First-principles data

| Compound | Symmetry | System | Theory | Remark | Result |
|---|---|---|---|---|---|
| Al1 Ba4 Mg1 | P4/mmm, #123 | using the Ba₄MgIn cell parameters | SCAN+rVV10 | - | calculated band gap 0.0 eV |
| Si3Te4 | R-3m | - | vdW-DF-C09 | doubtful: it includes the strain energy of another functional's geometry | energy of formation 0.0 eV per atom |
| Cu2 Ni1 Sc3 | Cmmm, #65 | pressurized to 6 GPa | DFT-LDA | - | density of states within about 0.2 eV of the Fermi level 0.691 states/eV per atom |
| Rb1 Se1 Tl1 | R3m, #160 | - | GGA-PBEsol | - | mean electron mass 0.56 electron masses |
| Cd2 Ge1 Te4 | I4̄, #82 | using the Hg₂GeTe₄ cell parameters | HSE | - | calculated band gap 1.3 eV |
| Li1 Ru3 Si2 | P4/mmm, #123 | - | r2SCAN-L | doubtful: it includes the strain energy of another functional's geometry | energy of formation -0.3 eV per atom |
| AlCoF6 | R-3 | - | r²SCAN | doubtful: the run may have ended in a false, metastable or unconverged electronic or spin state | lowest optical phonon at the zone centre (negative if imaginary) -817.6 cm⁻¹ |
| As1 Rh1 Ti1 | F4̄3m, #216 | - | M08-HX | - | calculated smallest direct gap 4.837 eV |
| TlCu2InCl6 | R-3 | at 2 GPa | r²SCAN | - | calculated band gap 1.8 eV |
| Ag1 In1 Mg2 Se4 | I4̄2m, #121 | -1.5% biaxial strain parallel to (100) | GGA-PBEsol | doubtful | static permittivity 9 |
| Ac1 La1 Na2 Se4 | P2/m, #10 | - | r²SCAN | - | static permittivity 14 |
| CuHg2GaTeSe2S | P1 | - | HSE | - | hole mass (harmonic mean over directions) 0.157 m_e; energy of mixing from CuHg2GaTe3S and CuHg2GaSe3S in the Cm structure 8.470 meV/atom |
| Cr2Tl | I4/mmm | - | PET-OMat-S (machine-learned potential) | without LO-TO splitting | top optical phonon 234 cm⁻¹ |
| C1 Hf1 N3 Ta3 | P3m1, #156 | - | r2SCAN+SOC | - | density of states within about 0.2 eV of the Fermi level 0.357 states/eV per atom |
| SrCaF2 | R-3m | - | WC | - | density of states within about 0.2 eV of the Fermi level 0.246 states/eV per atom |
| Co1 Ge1 Mn1 Zr1 | F4̄3m, #216 | -3% biaxial strain parallel to (001) | r²SCAN | - | lowest optical phonon at the zone centre (negative if imaginary) 189.1 cm⁻¹ |
| As3 Ga1 In2 | Imm2, #44 | - | PET-OMAD-S (machine-learned potential) | - | energy of formation -0.2 eV per atom |
| ordered InP₀.₂As₀.₈ | I4̄m2, #119 | +1.2% biaxial strain parallel to (001) | GFN1-xTB (tight binding) | without LO-TO splitting | top optical phonon 327 cm⁻¹ |
| H2 Se1 Te1 Tl2 | P1̄, #2 | - | SevenNet-l3i5+D3(BJ) (machine-learned potential) | - | energy of formation 0.0 eV per atom |
| La2Ag4ZnIn3 | Amm2 | - | HSE12 | doubtful | density of states within about 0.2 eV of the Fermi level 0.425 states/eV per atom |
| Ge1 Nb1 Pt1 | P6₃mc, #186 | - | GGA-PBEsol | - | bulk modulus 187 GPa |
| C1 Si1 Sn1 | Imm2, #44 | - | r²SCAN | - | lowest optical phonon at the zone centre (negative if imaginary) 92.31 cm⁻¹ |
| Ag3 Ga1 | Pm3̄m, #221 | biaxially strained by +1.6% in the (111) plane, cell otherwise fixed | HSE | - | density of states within about 0.2 eV of the Fermi level 0.289 states/eV per atom; mean Fermi velocity 12.59 10⁵ m/s; energy relative to the unstrained cell 5.101 meV/atom; mean in-plane stress, positive in tension 2.825 GPa |
| N2 Sc1 Zr1 | C2/m, #12 | - | vdW-DF3-opt2 | - | density of states within about 0.4 eV of the Fermi level 0.229 states/eV per atom |
| Mg1 O4 Se1 | I4̄, #82 | - | SevenNet-l3i5+D3(BJ) (machine-learned potential) | - | lowest optical phonon at the zone centre (negative if imaginary) 100.0 cm⁻¹ |
| MgZrPtAg | F-43m | - | r²SCAN | - | energy of formation -0.6 eV per atom |
| Cu1 In1 Ni2 | P4/mmm, #123 | - | HSE03 | - | calculated band gap 0.0 eV |
| Al1 Mg1 N3 Si1 | P2₁, #4 | - | PET-MAD-S 1.6 (machine-learned potential) | - | energy of formation -1.5 eV per atom |
| ordered Al₀.₅In₀.₅Pt | Cmcm, #63 | - | GGA-PBEsol | - | resistivity at 300 K 9 μΩ cm |
| Mg1 N1 Y3 | Pm3̄m, #221 | -3% biaxial strain parallel to (001) | optB86b-vdW | - | calculated band gap 0.0 eV |
| Cd1 Mg1 S1 Te1 | Pmm2, #25 | - | TM | - | volume 28 Å³ per atom |
| Au1 Rh2 Ti3 | P4/mmm, #123 | - | PET-OMat-S (machine-learned potential) | - | elastic constant C44 63.34 GPa; Poisson's ratio (Hill average) 0.355; longitudinal speed of sound in a polycrystal 4.849 km/s; transverse speed of sound in a polycrystal 2.298 km/s; elastic Debye temperature 307.5 K |